DFT results

We ran r2SCAN+rVV10 on a Si atom (in C4H12NSi; bonded to 2 H and N, and to Ge of the surface) of the adsorbed product of the step SiH2(NEt2)2 → SiH2(NEt2)* + NEt2* on bare Ge(100), with buckled dimers (p(2×2)) (coverage 0.78 per nm²) (remark: the product may have lower forms) and found that its d_min(Si–H) is 1.48 Å, its maximum bond distance r_max(Si–H) is 1.49 Å, its bonded Si–N distance is 1.72 Å, its r(Si_ads–Ge_surf) is 2.41 Å and its vertical distance above the highest heavy atom of the adsorbate-free surface is 2.0 Å.